Calculated properties

| Compound | Space group | Functional | Remark | Formation energy [eV per atom] |
|---|---|---|---|---|
| Ta3Nb5N12 | Pm | PET-OMAD-S (machine-learned potential) | - | -1.19 |
| orthorhombic CaZn<sub>2</sub>AlSi | Imm2, no. 44 | optPBE-vdW | doubtful: it includes the strain energy of another functional's geometry | -0.34 |
| tetragonal AgPd<sub>5</sub>InSb | I4mm, no. 107 | optB86b-vdW | doubtful: it includes the strain energy of another functional's geometry | -0.28 |
| orthorhombic YLuO<sub>3</sub> | Pnma, no. 62 | WC | doubtful: it includes the strain energy of another functional's geometry | -3.67 |